DFT results

Crystal, Space group, Theory, Result
InCoBa2O5, #4, r2SCAN+U, elastic constant (C46) -1.4 GPa
CmHSe, #187, r2SCAN meta-GGA, nearest neighbours (Cm–H) 2.27 Å; nearest neighbours (Cm–Se) 3.02 Å
Y6P2Se3S, C2/m, r2SCAN meta-GGA, states at the Fermi level per eV per atom of its element (Y 4d) 0.51; states at the Fermi level per eV per atom of its element (P 3p) 0.060; states at the Fermi level per eV per atom of its element (Se 4p) 0.068; states at the Fermi level per eV per atom of its element (S 3p) 0.039
RbOH·H2O, P21/c, r2SCAN + SOC, r2SCAN gap with the coupling 4.94 eV
Rh2ReTi3, #123, r2SCAN meta-GGA, interband ε2 (3 eV) 22; interband ε2 (5 eV) 14
Zn2Ca3Sb4, #12, r2SCAN+rVV10, "electrons per atom (filled shells, Zn 3d) 10; band centre from the Fermi level (filled shells, Zn 3d) -7.49 eV; electrons per atom (filled shells, Sb 5s) 1.8; band centre from the Fermi level (filled shells, Sb 5s) -9.33 eV; electrons per atom (filled shells, Sb 5p) 4.5; band centre from the Fermi level (filled shells, Sb 5p) -2.44 eV"
CoFe5, #12, r2SCAN meta-GGA, mean Bader basin volume (Fe) 11.5 Å³; mean Bader basin volume (Co) 11.9 Å³
GaFeMn, #107, r2SCAN meta-GGA, density 7.50 g/cm³